DFT results

rutile TiO₂ [#136], Zn_Ti, q = -1, S = 1/2, approximate Cs symmetry by PBEsol on HSE06 geometries (remark: this charge is never the stable one) → net spin on all the O atoms 1.10 electrons, net spin on all the Ti atoms -0.10 electrons, net spin on all the Zn atoms 0.00 electrons
antiferrodistortive TiSrO₃, vanadium on the titanium site, charge state 0, total spin 1/2, approximate point group C1 by DD-PBE0 on HSE06 geometries (remark: some of the distortion may be the host's own) → net spin on all the O atoms 0.03 electrons, net spin on all the Sr atoms 0.00 electrons, net spin on all the Ti atoms 0.05 electrons, net spin on all the V atoms 0.92 electrons
monoclinic ZrO2 [P21/c], Zn on Zr's site, charge -1, spin 1/2, about C1 symmetry by DD-PBE0 on HSE06 geometries (remark: this charge is never the stable one) → net spin on all the O atoms 1.03 electrons, net spin on all the Zn atoms 0.01 electrons, net spin on all the Zr atoms -0.03 electrons
cubic Y2O3 [Ia-3], Zr on Y's site next to Zr on Y's site, charge -1, spin 1/2, on the Y site with 6 O at a mean 2.28 Å and the Y site with 6 O at a mean 2.28 Å, about C1 symmetry by DD-PBE0 on HSE06 geometries → net spin on all the O atoms 0.35 electrons, net spin on all the Y atoms 0.19 electrons, net spin on all the Zr atoms 0.46 electrons